First-principles data

Task: estimate the HSE06 with spin-orbit coupling result for Mg2Ga2Se4S in P-3m1.
Answer: E_inv (HSE06, negative for inverted bands) 1.40 eV, HSE06+SOC band gap 1.40 eV and topological gap (HSE06) 0.00 eV

Q: What does HSE06 with spin-orbit coupling give for ThP2 in Pnma?
A: The E_inv (HSE06, negative for inverted bands) is -0.09 eV, the HSE06+SOC band gap is 0.00 eV and the topological gap (HSE06) is 0.00 eV.

Q: What does HSE06 with spin-orbit coupling give for rhombohedral antimony in R-3m?
A: The E_inv (HSE06, negative for inverted bands) is -1.65 eV, the HSE06+SOC band gap is 0.00 eV and the topological gap (HSE06) is 0.00 eV.

Q: What does HSE06 with spin-orbit coupling give for SrGa2H2 in P-3m1?
A: The E_inv (HSE06, negative for inverted bands) is 0.65 eV, the HSE06+SOC band gap is 0.00 eV and the topological gap (HSE06) is 0.00 eV.